Simulation summary

Ru<sub>54</sub>Al<sub>36</sub>N<sub>10</sub> with an amorphous structure, melt-quench model | DFT (PBEsol) (remark: a learned potential made the glass) | typical N–N nearest-neighbor distance 2.93 angstrom | typical distance from N to its nearest Al neighbor 1.97 angstrom | typical distance from N to its nearest Ru neighbor 1.99 angstrom | typical Al–Al nearest-neighbor distance 2.69 angstrom | typical distance from Al to its nearest Ru neighbor 2.48 angstrom | typical Ru–Ru nearest-neighbor distance 2.55 angstrom